## Ru₂NiAl₂ [I4mm], (110) surface plane, t_film = 4.2 Å
DFT (r2SCAN) results
calculated VBM–CBM gap: 0.00 eV

## Lu3In3Te2Se4 [P1]
DFT (PBEsol) results
remark: doubtful: it relaxed to a cell whose proportions differ from the given one's by over 8%
calculated VBM–CBM gap: 0.34 eV

## BaAs2P [C2/m], (001) surface, 13.5 Å film
hybrid DFT (HSE06) results
calculated VBM–CBM gap: 0.97 eV

## Hf₂CSe MAX phase, (112̄0) surface plane, t_film = 8.5 Å
hybrid DFT (HSE06) results
calculated VBM–CBM gap: 0.00 eV